First-principles data

## RuOF3 + GeH3F abstraction channel of the gas-phase RuOF4 + GeH3 reaction
CCSD(T)//ωB97X-D3(BJ) results
remark: the same calculation in ωB97M-V missed its lab check on transition metals' reaction enthalpies
enthalpy of reaction at 298 K: -242.0 kJ mol⁻¹